DFT results

Compound, Case, Theory, Remark, ΔH(298 K) relative to separated reactants [kJ/mol]
reactant complex of the gas-phase reaction Ru(C2H5)Cp(CO)2 + Si(O)(OSiH3)3 → Ru(CH3CH)Cp(CO)2 + Si(OH)(OSiH3)3, "doublet; second reactant: a molecular model of a non-bridging oxygen, which is an Si-O radical; surface modeled: silica", PBE0-D3(BJ)//ωB97X-D3(BJ), not checked against measurements, -102.2
intermediate species formed as TaBr5 and N2H4 undergo gas-phase protonolysis to Ta(NH2NH)Br4 and HBr, "singlet state, with the old H-N and the new Ta-N as its only reacting bonds", PBE0-D3(BJ)//ωB97X-D3(BJ), not checked against measurements, -53.1
intermediate of the gas-phase protolysis PtCl2(CO)2 + CH3CH(CH3)OH → Pt(CH3CH(CH3)O)Cl(CO)2 + HCl, "singlet state, with the old H-O and the new Pt-O as its only reacting bonds", PW6B95-D3(BJ)//ωB97X-D3(BJ), not checked against measurements, 63.3
the reactant complex of the gas-phase oxidative addition Ru(CH3)Cp(CO) + SiH2Cl2 → Ru(SiH2Cl)(CH3)CpCl(CO), singlet, PBE0-D3(BJ)//ωB97X-D3(BJ), not checked against measurements, -187.0
intermediate of the gas-phase ligand exchange Ir(acac)(CO)2 + Si2H6 → IrH(CO)2 + CH3C(O)CHC(CH3)OSiH2SiH3, "singlet, whose only reacting bonds are the old Ir-O and the new Ir-H; acac: acetylacetonate", ωB97M-V//ωB97X-D3(BJ), not checked against measurements, -48.3
reactant complex of the gas-phase ligand exchange Nb((CH3)3CN)(N(CH3)2)3 + AlCl3 → Nb((CH3)3CN)(N(CH3)2)2Cl + Al(N(CH3)2)Cl2, spin singlet, PW6B95-D3(BJ)//ωB97X-D3(BJ), not checked against measurements, -205.8
pre-reaction adduct of MoOCl4 with Si(NH2)(OSiH3)3 on the gas-phase route to MoO(NHSi(OSiH3)3)Cl3 + HCl, singlet; second reactant: a molecular model of an amino group on oxide; surface modeled: silicon oxynitride, PBE0-D3(BJ)//ωB97X-D3(BJ), not checked against measurements, -81.1
the reactant complex of the gas-phase silylation MoBr4 + SiH4 → Mo(SiH3)Br3 + HBr, triplet, r2SCAN-D4//ωB97X-D3(BJ), not checked against measurements, -1.3
product complex of the gas-phase ligand exchange Si(CH3)3(N(CH3)2) + Zn(C2H5)2 → Si(CH2CH3)(CH3)2(N(CH3)2) + Zn(C2H5)(CH3), spin singlet, PW6B95-D3(BJ)//ωB97X-D3(BJ), not checked against measurements, -44.0
the product complex of the gas-phase abstraction Rh(acac)(cod) + OH → Rh(cyclo[CH2CH2CHCHCH2CHCHCH])(acac) + H2O, "doublet; acac: acetylacetonate, cod: 1,5-cyclooctadiene", PW6B95-D3(BJ)//ωB97X-D3(BJ), not checked against measurements, -141.5
the reactant complex of the gas-phase reaction Al(CH3CH(CH3)O)(CH3)2 + cyclo[CH2SiH2CH2SiH2] → Al(CH2SiH2CH2SiH2OCH(CH3)2)(CH3)2, singlet; second reactant: a molecular model of a carbosilane ring of two Si; surface modeled: a low-k organosilicate, PBE0-D3(BJ)//ωB97X-D3(BJ), not checked against measurements, -29.4
"post-reactive complex for MoOCl4 + Al(C2H5)3 → MoO(C2H5)Cl3 + Al(C2H5)2Cl (ligand exchange, gas phase)", spin singlet, r2SCAN-D4//ωB97X-D3(BJ), not checked against measurements, -171.6
intermediate complex in the gas-phase oxidative addition reaction of CuCl with SiH4 yielding CuH(SiH3)Cl, "singlet state, old and new bonds both present", r2SCAN-D4//ωB97X-D3(BJ), not checked against measurements, -119.1
product complex of the gas-phase reaction Ru(C2H5)Cp(CO)2 + Si(NH2)4 → Ru(NH2)Cp(CO)2 + Si(NH2)3(CH2CH3), singlet; second reactant: a molecular model of an amino group; surface modeled: silicon nitride, PW6B95-D3(BJ)//ωB97X-D3(BJ), not checked against measurements, 66.3
intermediate of the gas-phase ligand exchange NiCp2 + Al(CH3)3 → Ni(CH3)Cp + Al(CH3)2Cp, "on the triplet surface, with both reactant-side and product-side bonds", PW6B95-D3(BJ)//ωB97X-D3(BJ), not checked against measurements, 10.0
product complex (PC) for the silylation AlCl3(g) + SiH4(g) → Al(SiH3)Cl2(g) + HCl(g), spin singlet, ωB97M-V//ωB97X-D3(BJ), not checked against measurements, 114.9